Computed values

According to hybrid DFT (HSE06), intermetallic TiV$_{5}$W$_{2}$ in I4/mmm has a DOS near E$_{F}$ (about ±0.4 eV) of 1.073 states/eV per atom.
At the rev-vdW-DF2 level, neutral In$_{Sn}$ (4-fold site) in intermetallic La$_{2}$Rh$_{4}$InSn$_{3}$ in P-4m2 (30-atom cell) shows a DOS near E$_{F}$ (about ±0.4 eV) of 0.744 states/eV per atom.
At the hybrid DFT (HSE06) level, neutral Pt$_{Mg}$ in intermetallic Mg$_{3}$Y$_{3}$IrPt$_{2}$ in P31m (27-atom cell) shows a DOS near E$_{F}$ (about ±0.4 eV) of 0.513 states/eV per atom.
According to OFR2, intermetallic Y$_{2}$Pt$_{3}$PdGa$_{2}$ in P3m1 has a DOS near E$_{F}$ (about ±0.4 eV) of 0.488 states/eV per atom.